DFT results

MACE-MPA-0 (machine-learned potential) run on Ta3Ru2Ti (space group P4/mmm, No. 123) finished: cell volume per atom = 16.4 Å³ per atom
DFT-r2SCAN run on ordered Si0.5Ge0.25Sn0.25 (space group Fmm2, No. 42), -1.5% [010] uniaxial strain finished: lattice constant a = 4.059 Å, b lattice parameter = 9.561 Å, c = 10.39 Å, ρ = 4.077 g cm⁻³, ⟨dNN⟩ = 2.443 Å, distance from silicon to the closest atom in its first coordination shell = 2.382 Å
DFT (LDA) run on L12 Ni3Ge (space group Pm-3m, No. 221), +1.6% [111] uniaxial strain (remark: doubtful) finished: electronic DOS in a window of about ±0.2 eV centered on the Fermi energy = 0.469 states/eV per atom
DFT-r2SCAN run on hexagonal NbB2, (11-20) biaxial strain, ε∥ = +2%, ε⊥ = 0 finished: resistivity ρ at 300 K = 12.8 μΩ-cm [measured: unstrained NbB2 (C32, hexagonal, P6/mmm): resistivity = 12 μΩ cm]